DFT results

Hf3Ti2TaN6 (C2/m) was studied in DFT-HSE06 (remark: doubtful: it includes the strain energy of another functional's geometry), where its ΔH_f equals -1.64 eV/atom.

Within DFT-r2SCAN, the (010) surface plane of YScFe2CGe2 (Cm, #8) (film thickness 3.9 Å) is found to have a density of states within about 0.2 eV of the Fermi energy of 0.596 states/eV per atom.

Within rev-vdW-DF2, Sr2MgSn (Fm-3m) (remark: doubtful: it includes the strain energy of another functional's geometry) is found to have a ΔH_f of -0.43 eV/atom.

A neutral Ga-on-P antisite (site 2 of 3) in Ga2Al2NP3 (P1) (32-atom cell, from the pure elements) was studied in DFT-HSE06 (remark: doubtful: it includes the strain energy of another functional's geometry), where its defect formation enthalpy ΔH_f equals 3.22 eV.

A 2D sheet of SnGeTe3 (P-31m, #162) (2 layers thick) was studied in DFT-HSE06, where its theoretical energy band gap equals 0.00 eV.

The (110) surface of SnAu (Pm-3m) (12.3 Å film) was studied in DFT-r2SCAN, where its work function equals 4.34 eV.

Within DFT-r2SCAN, Se substituting for Te in Be2CuGaTe4 (I-42m) (1 in 16) is found to have a cell parameter a of 5.821 Å, a c lattice constant of 11.62 Å, a mean dopant-site bond length (CN = 4) of 2.385 Å and a relative change in volume per atom of -1.394 %.

Within DFT-r2SCAN, ScInN2 (Pmc21) is found to have a cell parameter a of 3.549 Å, a b of 6.115 Å and a c lattice constant of 5.504 Å.

Substitutional chromium on the iron site in FeNi6Ag (P4/mmm, #123) (site fraction 1/4) was studied in DFT-r2SCAN, where its maximum local spin moment equals 3.113 μB.

Within DFT-HSE06, substitutional mercury on the gold site (next to 2 Au, 2 In and 6 Ni) in Ni2Au2In (C2/c, #15) (site fraction 1/12) is found to have an energy of substitution of 0.08 eV.

Within HISS+SOC, a thin film exposing the (101) face of BaPt4Al4 (≈8-Å-thick layer with the outermost Al substituted by Ga, indices in the ordered crystal's lattice basis) is found to have a work function of 4.35 eV.

Within PET-OMat-S (machine-learned potential), a neutral iron vacancy in HfRuFeGa (F-43m, #216) (32-atom supercell, referenced to the pure elements) is found to have a defect formation enthalpy ΔH_f of 0.30 eV.